Calculations on the (001) surface of Hf6CuZn5 in Immm (13.8 Å film) with DFT-PBEsol yield a WF of 4.4 eV.

With DFT-r2SCAN, we obtain for the (1 0 1) facet of SrGa₆ in P4/nbm (7.2 Å slab) (remark: doubtful: the cells may differ in a second way, such as a distortion that only some of them made, so their differences needn't come from the stated change) a WF of 3.8 eV.